Simulation summary

When a neutral Si atom on Ga's site in clean GaAs(001) with the β2(2×4) reconstruction (2.55 nm² slab cell) is calculated with RPBE//r2SCAN+rVV10 (remark: r2SCAN+rVV10 missed its lab check; includes a rearrangement of the surface; the reference has a trapped carrier, so it depends on that one's depth), the fourth-layer segregation energy, referenced to the sixth layer, negative if favourable is -0.19 eV.
We ran RPBE//r2SCAN+rVV10 on a neutral S atom on N's site in H-covered GaN(0001)-2×2 with N adatoms (1.05 nm² cell) (remark: r2SCAN+rVV10 missed its lab check; may include the trapping of the dopant's carrier; the polar slab has an unscreened field) and found that its fourth-layer segregation energy, referenced to the sixth layer, negative if favourable is -0.31 eV.
We ran HSE06-D3(BJ)//r2SCAN+rVV10 on a neutral As atom on Si's site in H-covered 4H-SiC(000-1) (0.98 nm² cell) (remark: r2SCAN+rVV10 missed its lab check; a state is metallic, and so sensitive to the k-mesh; its electronic state is in doubt) and found that its segregation energy from the sixth atomic layer to the fourth atomic layer (negative if favourable) is 0.05 eV.
When a neutral C atom on N's site in InN (0001) surface, 2×2, In adatoms, otherwise adsorbate-free (1.30 nm² slab cell) is calculated with r2SCAN+rVV10 (remark: this method missed its lab check; its electronic state is in doubt; the polar slab has an unscreened field), the fourth-layer segregation energy, referenced to the sixth layer, negative if favourable is -0.21 eV.